compound; space group; functional; remark; energy of mixing ΔE_mix (reference states: VPd3 and VCu3, both in space group I4/mmm) [meV per atom]
V2Cu3Pd3; C222; HSE03; "not the ground state; doubtful: the cell and its end members may not have kept one structure"; -189.4